[r2SCAN+rVV10] YBi22MoAs8Se24 (P1, triclinic): formation energy per atom = -0.32 eV atom⁻¹
[r2SCAN+U] V3O5 (P2/c): formation energy per atom = -2.52 eV atom⁻¹ [experiment: formation enthalpy = -1933 kJ/mol (298 K)]